At the r2SCAN + harmonic transition-state theory level, an O vacancy near the monoclinic-HfO₂(001)/amorphous-SiO₂ interface (0.5 Å into the monoclinic HfO2 from interface 2, total charge 0, reaction: the O vacancy + H2 → 2 H on its cations) (remark: one path at one site in one model; only H's modes are counted, with one too many at the saddle; no tunnelling; not checked against measurements) shows a kinetic isotope effect on the reverse rate, hydrogen over deuterium (at 125 °C) of 0.5 and a kinetic isotope effect on the reverse rate, hydrogen over deuterium (at 400 °C) of 0.6.